DFT results

Crystal, Symmetry, System, Method, Elastic strain energy [meV/atom], Uniaxial stress σ (positive in tension) [GPa]
Cu3AsS4, I-42m, +3% uniaxial strain along [100], hybrid DFT (HSE06), 2.982, 1.761